First-principles data

According to DFT (PBEsol), TaV<sub>5</sub>CrGa (Pmm2) has a longitudinal speed of sound in a polycrystal of 5.998 km/s, a transverse speed of sound in a polycrystal of 3.084 km/s and an elastic Debye temperature of 432.0 K.
According to DFT (PBEsol), ZnGa<sub>2</sub>S<sub>2</sub>TeSe (P1) has a longitudinal speed of sound in a polycrystal of 4.023 km/s, a transverse speed of sound in a polycrystal of 2.308 km/s and an elastic Debye temperature of 265.9 K.
According to r2SCAN meta-GGA, FePt<sub>2</sub>Mn (Cmmm) has a longitudinal speed of sound in a polycrystal of 4.508 km/s, a transverse speed of sound in a polycrystal of 2.231 km/s and an elastic Debye temperature of 305.6 K.
At the SevenNet-0 (machine-learned potential) level, In<sub>3</sub>Ga<sub>3</sub>PAs<sub>5</sub> (P1) shows a longitudinal speed of sound in a polycrystal of 3.983 km/s, a transverse speed of sound in a polycrystal of 2.087 km/s and an elastic Debye temperature of 234.7 K.